Calculated properties

compound  symmetry  method  refractive index at 12° from [001] at a wavelength of 589 nm  index of refraction at 29° to the a-axis for a wavelength of 589 nm  refractive index for 589 nm light polarised parallel to the b-axis
VP2O6  C2/c  r²SCAN+U shifted to the HSE06 gap  1.67  1.70  1.71